Compound & Space group & System & Functional & Remark & Result \\
\hline
ScGa2AlN4 & Pm & +4.5% shear strain between [100] and [010] & DFT-LDA & doubtful & hole mass (harmonic mean over directions) 0.738 m_e \\
C$_8$H$_{18}$P$_2$O$_4$ & C2/m & - & r2SCAN+rVV10 & doubtful: the cell isn't fully relaxed & mean electron effective mass 2.56 electron masses \\